First-principles data

| formula | symmetry | case | functional | electron work function [eV] |
|---|---|---|---|---|
| cubic V-Ru compound V3Ru | Fm-3m | (110) facet, 10.4 Å film | GGA-PBEsol | 4.72 |